First-principles data

| formula | symmetry | case | method | mean transverse strain [%] |
|---|---|---|---|---|
| AgTaO3 | R-3c | -1.5% uniaxial strain along [0001] | DFT-PBEsol | 0.552 |
| delafossite CuTaN2 | R-3m | -2% uniaxial strain along [1-100] | DFT-r2SCAN | 0.408 |
| SbBN2 | P-3m1 | +4.5% uniaxial strain along [0001] | rev-vdW-DF2 | -0.036 |
| CdZn5S4Se2 | P3m1 | -0.8% uniaxial strain along [1-100] | DFT-PBE | 0.245 |
| Ca-Au-Pb compound Ca2Au2Pb | P4/mbm, No. 127 | [110] axis strained uniaxially by +2% | DFT-r2SCAN | -0.661 |
| FeVN2Cl2 | P-6m2, No. 187 | [1-100] axis strained uniaxially by -1% | rev-vdW-DF2 | 0.288 |
| ordered Ge0.5Si0.5O2 | I-4, No. 82 | [001] axis strained uniaxially by +1% | DFT-PBEsol | -0.409 |
| Ge2Y2Te5 | P-3m1, No. 164 | [1-100] axis strained uniaxially by -1% | rev-vdW-DF2 | 0.238 |
| magnesium indium gallium oxide (Mg3InGaO6) | R3m, No. 160 | [0001] axis strained uniaxially by -1.5% | DFT-PBEsol | 0.447 |
| niobium molybdenum nitride (NbMoN2) | P6_3/mmc, No. 194 | [0001] axis strained uniaxially by +2.4% | DFT-PBE | -0.523 |
| lithium tantalum vanadium oxide (Li2TaVO6) | R3, No. 146 | [0001] axis strained uniaxially by +2% | DFT-PBE | -0.415 |
| ordered W0.5Mo0.5S0.5Se1.5 | P3m1, No. 156 | [11-20] axis strained uniaxially by +1% | PBE+D3(BJ) | -0.182 |